Calculated properties

rhombohedral Mo7Nb (#166), Zr_Nb center, substituted fraction x = 1/4; DFT-PBEsol; density of states within about 0.4 eV of the Fermi energy 0.540 states/eV per atom
cubic PtCr4Mo (#216), H_i^{×} center, simulation box of 24 atoms; DFT-HSE06; density of states within about 0.4 eV of the Fermi energy 0.671 states/eV per atom
MnFe6Ni7 (P4/mmm); DFT-r2SCAN; density of states within about 0.4 eV of the Fermi energy 0.576 states/eV per atom; DOS spin polarization near E_F -47.19 %; largest single-site spin moment (m_max) 3.425 μ_B
hexagonal SnZr6Mg (#187); WC; density of states within about 0.4 eV of the Fermi energy 0.954 states/eV per atom
tetragonal Ga2PAs (#123); DFT-HSE06; density of states within about 0.4 eV of the Fermi energy 0.391 states/eV per atom
rhombohedral Pt4La3 (#148), Pd_Pt center (site 2 of 3), substituted fraction x = 1/16; HISS; density of states within about 0.4 eV of the Fermi energy 0.415 states/eV per atom
rhombohedral ZrCrCN (#160), V_Zr^{×} center, simulation box of 28 atoms; DFT-r2SCAN (remark: not the ground state); density of states within about 0.4 eV of the Fermi energy 0.322 states/eV per atom; DOS spin polarization near E_F 70.60 %; total magnetization of the cell 16.47 μ_B; largest single-site spin moment (m_max) 2.518 μ_B
BaPdAgSb2 (Cmme); DFT-r2SCAN; density of states within about 0.4 eV of the Fermi energy 0.366 states/eV per atom
tetragonal Sn4Au3Ba2As (#115), V_Ba^{×} center, simulation box of 30 atoms; DFT-HSE06; density of states within about 0.4 eV of the Fermi energy 0.385 states/eV per atom
Pd6InSb (P4/mmm), neutral Pd vacancy (site 2 of 2), 32-atom cell; r2SCAN+SOC; density of states within about 0.4 eV of the Fermi energy 0.400 states/eV per atom
orthorhombic Sn3Ag7Au2 (#38), Al_Sn center (next to 6 Ag and 6 Sn), substituted fraction x = 1/9; DFT-HSE06; density of states within about 0.4 eV of the Fermi energy 0.262 states/eV per atom
tetragonal Al4PtIr3 (#123), H_i^{×} center, simulation box of 32 atoms; DFT-PBEsol; density of states within about 0.4 eV of the Fermi energy 0.208 states/eV per atom
monoclinic Al4W (#8), In_Al center (site 2 of 7), substituted fraction x = 1/24; optB88-vdW; density of states within about 0.4 eV of the Fermi energy 0.329 states/eV per atom
orthorhombic chrome carbide (#63); AM05; density of states within about 0.4 eV of the Fermi energy 0.784 states/eV per atom
rhombohedral InCu2Ba (#166), O_i^{×} center, simulation box of 32 atoms; BEEF-vdW; density of states within about 0.4 eV of the Fermi energy 0.500 states/eV per atom
tetragonal Ga2Sc2La (#139); DFT-HSE06; density of states within about 0.4 eV of the Fermi energy 0.615 states/eV per atom
tetragonal Ru3NbSi2 (#123), Mo_Nb center, substituted fraction x = 1/4; DFT-PBEsol; density of states within about 0.4 eV of the Fermi energy 0.544 states/eV per atom
K4Au7Ge2 (R-3m), Si substituting for Ge, 1 in 4; BLYP; density of states within about 0.4 eV of the Fermi energy 0.234 states/eV per atom
Ca2ZnGa4Al3 (P-4m2), neutral Ca vacancy, 30-atom cell; DFT-PBEsol; density of states within about 0.4 eV of the Fermi energy 0.258 states/eV per atom
cubic AlCaF6 (#225); vdW-DF-cx; density of states within about 0.4 eV of the Fermi energy 1.063 states/eV per atom
Co2Al3 (I4/mmm), neutral Al vacancy (next to 9 Al and 5 Co), 25-atom cell; DFT-r2SCAN; density of states within about 0.4 eV of the Fermi energy 0.360 states/eV per atom; DOS spin polarization near E_F 29.15 %; total magnetization of the cell 4.048 μ_B; largest single-site spin moment (m_max) 0.667 μ_B
tetragonal AlRu2Sc3 (#123); DFT-PBEsol; density of states within about 0.4 eV of the Fermi energy 0.511 states/eV per atom
filled beta-Mn-type Ni2Mo3N; DFT-r2SCAN (remark: doubtful: the average over energy may be far from the value at the Fermi level itself, and can even change the other way); density of states within about 0.4 eV of the Fermi energy 0.604 states/eV per atom
MgScPtCu (F-43m); DFT-PBEsol; density of states within about 0.4 eV of the Fermi energy 0.564 states/eV per atom